Compound & Space group & Functional & Remark & top zone-centre optical mode [cm⁻¹] \\
\hline
Tl$_{2}$CdGeTe$_{4}$ & I$\bar{4}$2m, No. 121 & r2SCAN+rVV10 & without LO-TO splitting & 220 \\
trirutile-type Li$_{2}$GeF$_{6}$ & - & r2SCAN+rVV10 & without LO-TO splitting & 680 \\